Calculated properties

Formula & Symmetry & System & Functional & Remark & Result \\
\hline
MoP & P-6m2 & Ag migration by the interstitial mechanism & optB86b-vdW on r2SCAN geometries & not checked against measurements & in-plane migration barrier, (001) plane 0.93 eV; migration energy for three-dimensional diffusion 1.65 eV; formation energy of the highest transition state for Ag migration, referenced to bulk Ag 8.18 eV \\
substitutional Ag at a site 2.3 Å below the Ru(10$\bar{1}$1) surface & - & - & RPBE on rescaled rev-vdW-DF2 geometries & the same calculation in rev-vdW-DF2 missed its lab check on pure metals & Ag_Ru defect formation energy with chemical potentials from solid Ag and solid Ru 2.23 eV; E$_{seg}$ (vs. equivalent site 4.4 Å deep, negative when this site is preferred) 0.40 eV \\
amorphous indium-zinc oxide (1:3 In:Zn) & - & O atom (bonded to 1 In and 3 Zn; 2.62 Å from the defect) at an O vacancy with one H 2.1 Å away (charge -1; as H on metal; the missing O was bonded to 2 In and 2 Zn; the metals nearest to the vacant site are Zn at 1.7 Å, In at 2.0 Å, Zn at 2.3 Å, In at 2.6 Å and Zn at 2.6 Å) & r2SCAN & such values missed their lab check; a learned potential made the glass; it may ionize in a larger cell; metals trap two of the electrons, and in HSE06 such forms are almost never as stable as charge +1 & ¹⁷O NMR quadrupolar coupling parameter C_Q -1.43 MHz; quadrupole asymmetry parameter η 0.47 \\
wurtzite GaN & P63mc & Ca on Ga's site next to Mn on Ga's site, charge -1, spin 2, about Cs symmetry, nucleus: Ga with 4 N at 1.91 to 1.97 Å, 3.22 Å from the atom with the most spin, mean of 2 alike & DD-PBE0 on HSE06 geometries & - & net unpaired spin inside the atomic Voronoi polyhedron 0.014 electrons \\
surface reaction CH$_2$CH* → CH$_2$* + CH* on η2 CuAl(001) (Al/Cu termination, b < c < a setting) & - & - & rev-vdW-DF2 & this method missed its lab check & activation barrier relative to the adsorbed reactant 1.69 eV \\
P diffusion along the coherent interface of Rh(111) with Ru(0001) & - & surface cell ratio 1:1, misorientation 0°, Ru strain ε1 = -0.6%, ε2 = -0.6% & RPBE & the same calculation in r2SCAN missed its lab check; an idealized interface & energy barrier for migration along [$\bar{1}$01] of the pair formed by P on a Rh site and a Rh vacancy 0.53 eV; energy barrier for migration along [1$\bar{2}$1] of the pair formed by P on a Rh site and a Rh vacancy 0.53 eV; activation energy for migration of the P interstitial or interstitialcy along [$\bar{1}$01] 1.83 eV; activation energy for migration of the P interstitial or interstitialcy along [1$\bar{2}$1] 1.83 eV \\
amorphous In-Ga-Zn-O (In:Ga:Zn = 1:4:1) & - & O atom (bonded to 3 Ga; 3.43 Å from the defect) at an O vacancy holding one H (charge +1; as H on metal; the missing O was bonded to 2 Ga and 1 Zn; nearest metals Ga at 1.7 Å, Ga at 2.2 Å, Zn at 2.7 Å, Ga at 2.9 Å and Ga at 3.5 Å) & r2SCAN & such values missed their lab check; a learned potential made the glass & ¹⁷O NMR quadrupolar coupling parameter C_Q 5.04 MHz; quadrupole asymmetry parameter η 0.48 \\
silicon dangling bond backed by two Si and one Ge near the interface of HfO$_2$/SiO$_2$ on Si$_{0.75}$Ge$_{0.25}$(001) biaxially strained to Si & - & 0.4 Å into the Si0.75Ge0.25 from interface 1, the upper (001) face of Si0.75Ge0.25 against SiO2, total charge 0, reaction: Si-H + H′2 → Si-H′ + HH′ & HSE06 & one path at one site in one model; this method missed its lab check & energy difference between final and initial states, E$_f$ − E$_i$ 0.35 eV \\
regular Hf–O bond near the interface between amorphous SiO$_2$ and amorphous HfO$_2$ on top of it & - & 2.1 Å into the amorphous HfO2 from interface 1, total charge 0, reaction: among the atoms of Hf-O + NH3, a step that breaks Hf-O, Hf-O, Hf-O, Hf-O, Hf-O, Hf-O, Hf-O and N-H and forms Hf-O, Hf-N, Hf-O and O-H & r2SCAN & one path at one site in one model; a more direct path may be much lower; an end point may not be fully relaxed; the climb out of an intermediate well exceeds this barrier; more than one step, with one saddle converged; not checked against measurements & reverse barrier 0.05 eV \\
HfZrO4 & Pc & La on Hf's site next to Sc on Hf's site, polar orthorhombic phase, Hf and Zr in alternate (001) planes, charge -1, spin 1/2, about C1 symmetry, nucleus: O with 2 Hf at 2.05 to 2.15 Å and 1 Zr at 2.15 Å, 4.55 Å from the atom with the most spin & r2SCAN on HSE06 geometries & this charge is never the stable one; in a test radical the isotropic part was over 25% off the all-electron value & isotropic ¹⁷O HFCC -6.34 MHz; uniaxial hyperfine constant b of the oxygen-17 nucleus (A∥ = a + 2b) -5.92 MHz \\
zincblende Zn$_{0.67}$Mg$_{0.33}$O with 2.08% of the anion sites occupied by Se & - & unstressed, disorder represented by a single Zn$_{32}$Mg$_{16}$O$_{47}$Se quasirandom cell & PBEsol & not checked against measurements & E − E$_{wz}$ 22.7 meV per formula unit \\
amorphous gallium-zinc oxide (5:1 Ga:Zn) & - & O atom (bonded to 2 Ga and 1 Zn; 2.94 Å from the defect) at an O vacancy holding two H (charge 0; as two H on metals; the missing O was bonded to 3 Ga; nearest metals Ga at 1.8 Å, Ga at 2.1 Å, Ga at 2.2 Å, Ga at 3.1 Å and Zn at 3.4 Å) & r2SCAN & such values missed their lab check; a learned potential made the glass & ¹⁷O NMR quadrupolar coupling parameter C_Q 4.53 MHz; quadrupole asymmetry parameter η 0.54 \\
CuAu-I ordered InGaAs2 & P-4m2 & C on As's site next to C on As's site, In and Ga in alternate (001) planes (the real alloy is mostly random), charge +2, C1 symmetry, local vibrational mode: the highest of 4 found about its light atoms, mainly a stretch of C-C & RPBE at r2SCAN's lattice & - & harmonic mode frequency ω (64-site supercell, Brillouin zone sampled at one point) 1837 cm⁻¹ \\
rutile (titanium(IV) oxide) & - & ruthenium replacing titanium, charge +3, spin 1/2, about Cs symmetry, nucleus: Ru with 6 O at 1.74 to 2.13 Å, part of the defect and with the most spin & HSE06 & transition-metal guests' couplings missed their lab check; the orbital term is left out, and may be large & weakest principal component of the ruthenium-101 hyperfine interaction 38.0 MHz; intermediate-magnitude principal value of the ¹⁰¹Ru hyperfine tensor 40.0 MHz; A(¹⁰¹Ru) principal component of largest magnitude 135 MHz; core-polarization part of the isotropic ¹⁰¹Ru hyperfine coupling 23.4 MHz \\
rock-salt SrO with 4 Ba for Sr in 16 formula units & - & one quasi-random cell, stress-free, space group P1, pseudocubic axes a ≤ b ≤ c, single domain at 0 K and fixed strain & r2SCAN+rVV10 with PBEsol's Born charges and ε∞ & not checked against measurements & relative permittivity ε$_r$ in the a direction from the D–E chord between ±1 MV/cm 25.3; field-induced polarization along a at 1 MV/cm (stiffer sense) 2.15 μC/cm2; volumetric energy density on charging to 1 MV cm⁻¹ in the dielectrically stiffer sense along a 1.07 J/cm³; a-axis polarisation induced by a field of 1 MV/cm in the more polarisable sense 2.16 μC/cm2; energy stored per unit volume at 1 MV/cm along a, in the more easily polarised sense 1.08 J/cm³ \\
initially bare Cu(100), then modified (added Cl: 3.9 per nm²) & - & recoil ejection of Cu from the surface, kick along the outward normal to the Cu atom, which has 8 Cu-Cu and 1 Cu-Cl bonds to the surface and lies 1.69 Å below the highest atom, 1.01 nm² cell at 0 K, one trajectory after a recoil of 5.417 eV & r2SCAN molecular dynamics & - & kinetic energy of the copper atom's motion normal to the surface at 137.19 fs into the trajectory 0.59 eV; kinetic energy of the copper atom's motion normal to the surface at 181.85 fs into the trajectory 0.33 eV \\
amorphous In-Ga-Zn-O (In:Ga:Zn = 2:3:1) & - & In atom (neighbours O at 2.08, 2.11, 2.13, 2.13, 2.38 and 2.41 Å; nearest metal Ga at 3.05 Å), melt-quench model no. 5, without defects & HSE06 ΔSCF on r2SCAN geometries & not checked against measurements; a learned potential made the glass & In 3d binding energy relative to the average for indium in the defect-free film 0.05 eV \\
ZB gallium monoarsenide & - & gallium-site vacancy next to sulfur replacing arsenic, charge -1, spin 1/2, about Cs symmetry, nucleus: Ga with 4 As at 2.46 to 2.50 Å, 2.47 Å from the atom with the most spin, mean of 2 alike & r2SCAN on HSE06 geometries & - & net unpaired spin inside the atomic Voronoi polyhedron 0.032 electrons \\
reactant-side complex (gas-phase protolysis, Ta(CH$_3$O)(CH$_3$)$_2$Cl$_2$ + CH$_3$OH → Ta(CH$_3$O)$_2$(CH$_3$)Cl$_2$ + CH$_4$) & - & 2S+1 = 1 & r2SCAN-D4//ωB97X-D3(BJ) & not checked against measurements & enthalpy at 298 K with respect to the infinitely separated reactants -29.9 kJ/mol \\
gaseous PHBr & - & name: bromohydridophosphorus & binary-encounter-Bethe (BEB) theory on Hartree-Fock orbitals with an ωB97M-V threshold & this method missed its lab check & peak electron-impact total ionization cross section (TICS) 8.07 Å² \\
glassy InGaZnO$_4$ & - & O atom (bonded to 2 In and 1 Ga; 3.07 Å from the defect) at interstitial H (charge -1; as a hydroxyl; nearest metals Ga at 2.6 Å, Ga at 2.7 Å, In at 2.9 Å, Ga at 3.0 Å and Ga at 3.4 Å) & LAK on r2SCAN geometries & such values missed their lab check; a learned potential made the glass; metals trap two of the electrons, and in HSE06 such forms are almost never as stable as charge +1; includes a lasting rearrangement of the glass & ¹⁷O NMR quadrupolar coupling parameter C_Q 4.75 MHz \\
formation of PtH(GeH3)Cl2(CO) from PtCl2(CO) and GeH4 by gas-phase oxidative addition & - & - & r2SCAN-D4//ωB97X-D3(BJ) & the same calculation in ωB97M-V missed its lab check on transition metals' reaction enthalpies; a species has a lower, rearranged form; the bond is only partly broken in the product & heat of reaction ΔH at 298 K -126.3 kJ/mol \\
Mo$_3$Si (trimolybdenum silicide) & Pm$\bar{3}$n & one Br atom captured by the Mo monovacancy & r2SCAN+rVV10 on rescaled r2SCAN geometries & not checked against measurements; the small cell strains the interstitial, raising its energy & log10 of the vacancy concentration per host atom required to trap 50% of the Br at 100 °C -101.5; log10 of the vacancy concentration per host atom required to trap 50% of the Br at 400 °C -56.6; log10 of the vacancy concentration per host atom required to trap 50% of the Br at 800 °C -35.8 \\
β-Si$_3$N$_4$(0001) substrate with reactive-site densities of 6.0 NH$_2$/nm² and 6.0 NH/nm² & - & reaction N-H* + Cu(hfac)2 → N-Cu(hfac)* + Hhfac (first ligand exchange), 1.50 nm² slab cell & HSE06-D3(BJ)//r2SCAN+rVV10 & r2SCAN+rVV10 missed its lab check on barriers & forward reaction barrier from the adsorbed state 1.63 eV; relative energy of the transition state (zero = separated reactants) 0.19 eV; reverse barrier from the adsorbed products 0.12 eV \\